Simulation summary

| compound | space group | functional | D(E) averaged from about 0.2 eV below to about 0.2 eV above E$_F$ [states/eV per atom] |
|---|---|---|---|
| ReB3 | R-3m | DFT (r2SCAN) | 0.325 |
| LaInSi$_2$ | P$\bar{3}$m1, trigonal | optPBE-vdW | 0.326 |